formula & space group & theory & result \\
\hline
BaEuH₂Cl₂ & Imma & PBEsol & volumetric mass density 5.028 g cm⁻³; mean nearest-neighbor separation 2.664 angstrom; a-axis length 5.862 angstrom; b 5.923 angstrom; c-axis length 13.78 angstrom; mean Eu–neighbor distance (4 nearest neighbors) 2.400 angstrom \\
PdAu₄ & I4/m & r2SCAN & volumetric mass density 17.48 g cm⁻³; mean nearest-neighbor separation 2.873 angstrom; a-axis length 6.455 angstrom; c-axis length 4.078 angstrom; mean Au–neighbor distance (12 nearest neighbors) 2.887 angstrom \\